DFT results

CoPt2Cu in R3m | GGA-PBEsol | calculated energy gap 0.00 eV
InGaAs₂, film, in (110) orientation,, ≈8 Å thick, As → P substitution at the outermost As sites | HSE | calculated energy gap 1.78 eV
MgTe in P4₂/mnm | HSE | calculated energy gap 3.29 eV [observed: MgTe (phase not stated): band gap 3.49 eV]
Pb₅SSe₃Te (010) surface in Cm, 8.7 Å thick | GGA-PBEsol | calculated energy gap 0.99 eV
K₂UBr₆ in Fm3̄m | HSE (remark: doubtful) | calculated energy gap 0.00 eV
AgCu₂ (112̄0) surface in P3̄m1, 5.4 Å thick | HSE | calculated energy gap 0.00 eV
Pd4Au3Al in I4/mmm, (100) surface, 10.2 Å film | HSE | calculated energy gap 0.00 eV
Ba₂CaFeO₆ in Fm3̄m | HSE | calculated energy gap 0.00 eV